* Sc₂AuAgO₄ in P-3m1: a fit to the RPA's screening (on r2SCAN's bands) screening parameter μ 1.38 Å⁻¹
* tetradymite (Bi14Te13S8) in R-3: a fit to the RPA's screening (on r2SCAN's bands) screening parameter μ 1.16 Å⁻¹